First-principles data

formula; symmetry; case; functional; remark; result
intermediate complex in the ligand exchange MoO2Br2 + Al(CH3)2Cl → MoO2BrCl + Al(CH3)2Br in the gas phase; -; singlet, with both the old and the new bonds; ωB97X-D3(BJ); -; "aluminum–bromine distance for the bond that the reaction forms 2.46 Å; bond order (Mayer) of the Al–Br bond formed on going from reactants to products 0.53"
amorphous mixed oxide of indium, gallium and zinc in the atomic proportions 2:2:1; -; O atom (bonded to 3 In and 1 Ga at 1.87 to 2.55 Å), defect-free, quenched sample 3; HSE06 on r2SCAN geometries; "such values missed their lab check; a learned potential made the glass"; ¹⁷O quadrupolar coupling constant C_Q 4.14 MHz
gas-phase reaction AsCl3 + H2O → AsCl2(OH) + HCl; -; -; ωB97M-V//PBE0-D3(BJ); not checked against measurements; "ΔH_rxn at 298 K 12.6 kJ mol⁻¹; reaction Gibbs free energy at 298 K and 1 bar 12 kJ mol⁻¹; reaction Gibbs free energy at 500 K and 1 bar 11 kJ mol⁻¹; reaction Gibbs free energy at 700 K and 1 bar 10 kJ mol⁻¹"
aqueous conversion of [Zn(C3H2O4)(OH)(H2O)3]⁻ (distorted trigonal bipyramidal, singlet, ligand bound by 1 carboxyl O) to [Zn(C3H2O4)(OH)(H2O)]⁻ (tetrahedral, singlet, ligand bound by 2 carboxyl O); -; "balanced by liquid water; ligand, in any protonation state: malonate"; ωB97M-V/SMD//B3LYP-D4 with no outer waters; not checked against measurements; Gibbs energy change under standard-state conditions at 25 °C -29.6 kJ mol⁻¹
restructured clean β-Si3N4(0001) after N-to-F exchange of 2.0 N nm⁻² at 3 F per N removed; -; 1.50 nm² cell; r2SCAN+rVV10; a rebuilt layer, which a real surface needn't reach; "VBM of the upper half of the slab vs. vacuum -7.32 eV; conduction band edge of the slab's upper half on the absolute (vacuum) scale -2.31 eV"
non-crystalline InGaZnO4; -; "O vacancy (charge +1; the missing O was bonded to 1 In and 3 Zn; nearest metals Zn at 1.9 Å, Zn at 2.0 Å, In at 2.2 Å, Zn at 2.4 Å and Ga at 3.4 Å)"; HSE06 on r2SCAN geometries; "not checked against measurements; a learned potential made the glass; it may ionize in a larger cell; this form is never the stable one in HSE06"; "rms width of the whole ESR spectrum from In, Ga and H hyperfine coupling 538.2 mT; overall ESR hyperfine broadening from In, Ga and H nuclei (standard deviation σ, single dominant nucleus excluded) 29.4 mT; spin-density participation ratio normalised to a cell of about 170 atoms 0.036"
(50-54) twin boundary in TaN with the WC structure; -; -; DFT-r2SCAN; "not checked against measurements; a lower structure may exist"; separation energy per unit area with respect to the crystal's relaxed free surfaces 3.94 J/m^2
SiN(C(CH3)(NCH3))(CH3)_ad → Me-amd_ad + Si_ad at the copper (111) surface; -; Me-amd: N,N'-dimethylacetamidinate; RPBE//rev-vdW-DF2; not checked against measurements; energy of reaction with all species adsorbed separately 0.87 eV
a-In-Ga-O (cation ratio In:Ga = 1:1); -; "O atom (bonded to 1 In and 2 Ga; to 2 In and 2 Ga without the defect; 3.95 Å from the defect) at interstitial H (charge +1; as a hydroxyl; nearest metals Ga at 2.3 Å, Ga at 2.3 Å, Ga at 2.5 Å, Ga at 2.9 Å and In at 3.2 Å)"; DFT-r2SCAN; "not checked against measurements; a learned potential made the glass; without the cell's charged background, about 0.2 eV higher per unit of positive charge; with the core hole its sign may differ"; "initial-state ΔBE(O 1s) vs. the O mean in the defect-free film 0.80 eV; O 1s BE shift (initial state only, same atom, defective minus pristine) 0.33 eV"
one Cu interstitial in porous carbon-doped oxide (SiCOH) with a methyl-to-Si ratio of 2/3; -; Fermi level at mid-gap; DFT-r2SCAN; "not checked against measurements; the glass is a bond-switching model"; energetically favored charge state 1 e
HfAu3; Pmmn; r2SCAN structure, axes a < c < b; r2SCAN with spin–orbit coupling; -; mean Fermi velocity vF 6.33 ×10⁵ m/s
Si(100)-(2×1), with one H on each dimer atom; -; reaction Si-H* + Ge2H6 → Si-GeH3* + GeH4, 1.18 nm² cell; HSE06-D3(BJ)//r2SCAN+rVV10; r2SCAN+rVV10 missed its lab check on barriers; "activation energy from the adsorbed state 2.45 eV; transition-state level, with the zero of energy at the separated reactants 1.90 eV"
Si dangling bond (three O back bonds) near the SiO2/Si(001) interface (model 2); -; 2.6 Å into the amorphous SiO2 from interface 1, Fermi level at the VBM of Si, against H2 molecules; DFT-r2SCAN; "one site in one model; not checked against measurements"; "defect formation energy at charge 0, measured from the H-passivated configuration of the site 1.92 eV; defect formation energy at charge -1, measured from the H-passivated configuration of the site 3.17 eV"
rocksalt MgO; -; C substitutional on O, charge -2; DFT-r2SCAN; "such values missed their lab check, which had only other elements; the frozen core may make Mg's shifts 10 to 20% too large"; initial-state EB(defective) − EB(pristine) for Mg 2p, averaged over 6 atoms 2.1 Å from the defect center -1.83 eV
pair of neutral H and La atoms in vacuum; -; lowest electronic state found, spin-unrestricted; scalar-relativistic r2SCAN; -; "⟨S²⟩ value at R = 1.2 Å 0.00; ⟨S²⟩ value at R = 1.3 Å 0.00; ⟨S²⟩ value at R = 1.4 Å 2.00; ⟨S²⟩ value at R = 1.5 Å 2.00; ⟨S²⟩ value at R = 1.6 Å 2.00"
SiH2Cl2/NiSi2(111) (Si-terminated); -; -; r2SCAN+rVV10//rev-vdW-DF2; the same calculation in rev-vdW-DF2 missed its lab check on binding energies; "Gibbs free energy change on adsorption (harmonic) at 200 °C and 10 Pa 0.79 eV; Gibbs free energy change on adsorption (harmonic) at 300 °C and 10 Pa 1.02 eV; Gibbs free energy change on adsorption (harmonic) at 400 °C and 10 Pa 1.24 eV"